HSE06 on r2SCAN geometries run on amorphous In-Ga mixed oxide with a molar In-to-Ga ratio of 1:5, O atom (bonded to 3 Ga; 3.54 Å from the defect) at an O vacancy (charge +2; the missing O was bonded to 4 Ga; nearest metals Ga at 2.2 Å, Ga at 2.3 Å, Ga at 3.1 Å, Ga at 3.1 Å and Ga at 3.1 Å) (remark: such values missed their lab check; a learned potential made the glass; includes a lasting rearrangement of the glass) finished: C_Q (e²qQ/h) of ¹⁷O = 3.32 MHz